- α-cristobalite SiO2(101) with a single-silanol density of 4.9 nm⁻², reaction O-H* + Ge(OMe)4 → O-Ge(OMe)3* + MeOH (first ligand exchange), cell area 1.63 nm²: transition-state theory on HSE06-D3(BJ)//r2SCAN+rVV10 (remark: r2SCAN+rVV10 missed its lab check on barriers) log10 of the rate constant of crossing the barrier in s⁻¹ (from the adsorbed state, 100 °C) 0.5, log10 of the rate constant of crossing the barrier in s⁻¹ (from the adsorbed state, 200 °C) 2.9, log10 of the rate constant of crossing the barrier in s⁻¹ (from the adsorbed state, 300 °C) 4.5, log10 of the rate constant of crossing the barrier in s⁻¹ (from the adsorbed state, 400 °C) 5.6
- clean Si(001)-2×1, reaction SiH3Cl(g) → SiH2Cl* + H* (dissociative adsorption) at facing atoms of two dimer rows (bare Si and bare Si), 2.36 nm² cell: transition-state theory on rev-vdW-DF2//r2SCAN+rVV10 (remark: r2SCAN+rVV10 missed its lab check on barriers) log10 of the rate constant of crossing the barrier in s⁻¹ (from the adsorbed state, 800 °C) 10.8, log10 of the rate constant of crossing the barrier in s⁻¹ (from the adsorbed state, 1000 °C) 10.9
- 2×1-reconstructed Ge(001), otherwise Cl-terminated, reaction NH3(g) → NH2* + H* (dissociative adsorption) at the two atoms of one dimer (bare Ge and bare Ge), 2.56 nm² supercell: transition-state theory on r2SCAN+rVV10 (remark: this method missed its lab check on barriers) log10 of the rate constant of crossing the barrier in s⁻¹ (from the adsorbed state, 300 °C) -0.5, log10 of the rate constant of crossing the barrier in s⁻¹ (from the adsorbed state, 400 °C) 1.5, log10 of the rate constant of crossing the barrier in s⁻¹ (from the adsorbed state, 500 °C) 3.0
- Si0.5Ge0.5(100) with Si–OH and Ge–H on every dimer, alternating between the two sides of the row, etch step (*Ge)2(*GeH)Si(OH) + HF(g) + HF(g) → (*Ge)2SiF(OH) + *GeH2 + HF(g) (HF breaking the Si-Ge dimer bond, with a second HF as the proton's relay), site: Si, initial bonds: O 1.66 Å, Ge 2.39 Å, Ge 2.39 Å, Ge 2.46 Å, bond broken: 2.46 Å, cell area: 1.22 nm²: transition-state theory on r2SCAN+rVV10 (remark: this method missed its lab check on barriers; a higher saddle may lie on the way; one random arrangement of the alloy) log10 of the rate constant of crossing the barrier in s⁻¹ (from the adsorbed state, 25 °C) -11.1, log10 of the rate constant of crossing the barrier in s⁻¹ (from the adsorbed state, 250 °C) -0.9, log10 of the rate constant of crossing the barrier in s⁻¹ (from the adsorbed state, 600 °C) 4.6
- a-Si3N4 surface model with 4.3 NH2 sites and 4.3 NH sites per nm², etch step (*N)Si(OH)3 + H2O(g) → *NH + Si(OH)4(g) (H2O breaking the last Si-N back bond; once the site has reacted with 2 H2O), Si site, reactant r(Si-O) = 1.62, 1.64, 1.64 Å and r(Si-N) = 1.75 Å, rupture of the 1.75 Å bond, A_cell = 1.16 nm²: transition-state theory on HSE06-D3(BJ)//r2SCAN+rVV10 (remark: r2SCAN+rVV10 missed its lab check on barriers; its edge-sharing tetrahedra may be unusually reactive; one patch of a glass that a learned potential made; one site of one small amorphous model; the surface is metastable, as it has a lower form) log10 of the rate constant of crossing the barrier in s⁻¹ (from the adsorbed state, 25 °C) -16.3, log10 of the rate constant of crossing the barrier in s⁻¹ (from the adsorbed state, 250 °C) -4.1, log10 of the rate constant of crossing the barrier in s⁻¹ (from the adsorbed state, 600 °C) 2.4